First-principles data

crystal  space group  system  functional  remark  result
the reaction Rh(acac)(cod)* → Rh(acac)* + cod* on Rh(211) precovered with 4.5 Si per nm²  -  1.78 nm² cell, acac: acetylacetonate, cod: 1,5-cyclooctadiene  r2SCAN+rVV10//rev-vdW-DF2  the same calculation in rev-vdW-DF2 missed its lab check on clean surfaces' barriers; the clean surface was searched harder than the layer; DFT didn't follow the whole path; the slab's lower magnetic state isn't used; it binds differently on the clean surface  energy of the transition state less that on the clean surface, both relative to the gas 0.76 eV
cyclo[CH(SiI3)CHCHCHCH] adsorbed on Si/Ti-terminated Ti5Si3(0001)  -  -  r2SCAN+rVV10//rev-vdW-DF2  the same calculation in rev-vdW-DF2 missed its lab check; run without spin, with rev-vdW-DF2's change with spin added; the program warned about an electronic state; some starts fell apart, so it may be short-lived  adsorption energy (negative if bound) -2.58 eV; formation energy (against HI(g), SiH4(g), CH4(g) and H2(g)) 1.92 eV
single iron atom on the (111) face of platinum  -  -  transition-state theory on r2SCAN+rVV10  this method missed its lab check on barriers  rate per path of hopping in the easiest direction (25 °C) 4.2e+08 s⁻¹; rate per path of hopping in the easiest direction (100 °C) 2.6e+09 s⁻¹; rate per path of hopping in the easiest direction (250 °C) 2e+10 s⁻¹; rate per path of hopping in the easiest direction (400 °C) 6.3e+10 s⁻¹
GaN(10$\bar{1}$0) with NH$_{2}$ singly capping each uppermost Ga and H singly capping each uppermost N, at an adsorbed HCl loading of 4.1 per nm²  -  0.99 nm² cell  r2SCAN+rVV10  -  highest occupied level of the slab's upper half (relative to vacuum) -7.40 eV; lowest unoccupied level of the slab's upper half (relative to vacuum) -4.89 eV
(101) surface of α-cristobalite SiO$_{2}$ with 4.9 Q³ silanols/nm²  -  band of the Si-O stretch of OH bonded to Hf and Si (mixed with the bend of OH bonded to Si; motion of the slab's own bonds; 2 modes per cell) at the reacting site after the step O-HfCl3* + H2 → O-HfHCl2* + HCl (earlier: HfCl4 binds at O-H and loses Cl as HCl), 1.6 nm² cell  rev-vdW-DF2  such values missed their lab check in r2SCAN+rVV10; the product may have lower forms; less sure, as it couples to atoms that were held  harmonic wavenumber (intensity-weighted mean) 825 cm-1
bare C54-TiSi2(001)  -  recoil ejection of Si from the surface, kick along the outward normal to the Si atom, which has 4 Si-Ti and 3 Si-Si bonds to the surface and is outermost, 1.57 nm² cell at 0 K, one trajectory after a recoil of 5.949 eV  r2SCAN molecular dynamics  -  magnetic moment within the Si's atomic spheres (at 8.43 fs) 0.00 μB; magnetic moment within the Si's atomic spheres (at 17.45 fs) 0.00 μB; magnetic moment within the Si's atomic spheres (at 25.5 fs) 0.00 μB; magnetic moment within the Si's atomic spheres (at 36.18 fs) 0.00 μB; magnetic moment within the Si's atomic spheres (at 48.9 fs) 0.34 μB; magnetic moment within the Si's atomic spheres (at 64.62 fs) 0.50 μB
diamond-cubic Ge  Fd-3m  Er on Ge's site, charge +1, Er relaxed off the site, no free-carrier scattering, 1e20 defects/cm³  r2SCAN + T-matrix and Boltzmann transport  this method missed its lab check on dopants that give free carriers; rough, as its electronic state depends on the k-points; sensitive to a small gap between the defect's levels; its structure depends on the supercell's size  lattice thermal conductivity at 300 K (free paths limited by boundaries to 20 nm) 5.60 W/(m K); lattice thermal conductivity at 300 K (free paths limited by boundaries to 100 nm) 9.23 W/(m K); lattice thermal conductivity at 300 K (free paths limited by boundaries to 1000 nm) 13.0 W/(m K)
the gas-phase dissociation Hf(NMe2)2(OH)⁺ → Hf(NMe2)(OH) + NMe2⁺ (rearranged)  -  -  ωB97M-V//ωB97X-D3(BJ)  not checked against measurements  dissociation energy at 0 K 3.84 eV
alpha-aluminum(III) oxide  R$\bar{3}$c  Os substitutional on Al (Os$_{\mathrm{Al}}$), charge +1, spin 1, about C1 symmetry, nucleus: O with 3 Al at 1.87 to 2.04 Å and 1 Os at 1.94 Å, 1.94 Å from the atom with the most spin  DD-PBE0 on HSE06 geometries  not fully relaxed; the sign means little, as η is near 1  quadrupole coupling eQVzz/h of ¹⁷O -3.34 MHz
InGaZnO$_{4}$ (amorphous, low density, 5.53 g/cm³)  -  O atom (bonded to 1 In and 2 Ga; 3.46 Å from the defect) at an O vacancy with one H 2.5 Å away (charge -1; as H on metal; the missing O was bonded to 4 In; the metals nearest to the vacant site are In at 1.9 Å, In at 2.0 Å, In at 2.5 Å, In at 2.7 Å and Ga at 3.6 Å)  HSE06 on r2SCAN geometries  such values missed their lab check; a learned potential made the glass; metals trap two of the electrons, and in HSE06 such forms are almost never as stable as charge +1; includes a lasting rearrangement of the glass  quadrupole coupling C_Q of ¹⁷O 6.08 MHz
rock-salt magnesium monoxide  -  N substitutional on O (N$_{\mathrm{O}}$), net spin 1 μB at charge +4 and 0 μB at charge +3  HISS  it has rearranged away from the named sites; an unsure charge correction; such values missed their lab check  emission width at 0 K (electron capture at charge +4) 0.86 eV
wurtzite AlN  P63mc  Au on Al's site, charge -2, atom: Al with 4 N at 1.81 to 1.91 Å, 3.1 Å from the defect  HSE06 ΔSCF on r2SCAN geometries  such values missed their lab check, which had only other elements  core-level Al 2p binding-energy shift (relative to the perfect crystal) -1.18 eV
V_N carrying 2 extra H atoms near the Si$_{2}$N$_{2}$O/Si(001) heterointerface  -  0.2 Å into the Si from interface 1  HSE06 hybrid DFT  one site in one model; the defect moves or rebonds away from this site; the passivant doesn't stay bonded at the defect; not checked against measurements  binding energy (positive if bound) relative to 2 separate atoms of interstitial H 4.5 Å into the amorphous Si2N2O (Fermi level at the VBM of Si) -2.05 eV; binding energy (positive if bound) relative to 2 separate atoms of interstitial H 4.5 Å into the amorphous Si2N2O (Fermi level at mid-gap of Si) -0.92 eV
bare Co(0001) slab  -  C atom (in CH3Al; bonded to 3 H and Al) of reacted AlHMe2 (split into CH3Al (on Co), H (on Co) and CH3 (on Co)), coverage 1.19 per nm²  RPBE ΔSCF on r2SCAN+rVV10 geometries  its lab check passed, but had no case like this; other products may be lower; the hole is probably overscreened in this small cell  core-level C 1s binding energy (from the Fermi level, calibrated to one measured line) 283.74 eV
hafnium zirconate (HfZrO$_{4}$)  Pc  Ga substitutional on Hf next to a N substitutional on O (Ga$_{\mathrm{Hf}}$–N$_{\mathrm{O}}$), polar orthorhombic phase, Hf and Zr in alternate (001) planes, charge -1, spin 1/2, on the O site with 2 Hf and 1 Zr at a mean 2.11 Å, about C1 symmetry, nucleus: O with 1 Hf at 2.03 Å and 2 Zr at 2.03 to 2.13 Å, 2.91 Å from the atom with the most spin  HSE06 hybrid DFT  this charge is never the stable one  principal ¹⁷O hyperfine value (smallest in size) -3.97 MHz; principal ¹⁷O hyperfine value (middle in size) -4.05 MHz; principal ¹⁷O hyperfine value (largest in size) -12.4 MHz; core-polarization part of the isotropic ¹⁷O hyperfine coupling 2.02 MHz
rutile TiO$_{2}$ supercell (16 formula units) with 1 S substituting for O  -  stress-free, space group Fmm2, the ideal rutile cell's axes a ≤ b  PBEsol on r2SCAN+rVV10 geometries  not checked against measurements; the rutile cell can't hold a distortion that may lower it  mean Born effective charge of S along a -2.03 e; mean Born effective charge of S along b -2.03 e; mean Born effective charge of S along c -2.73 e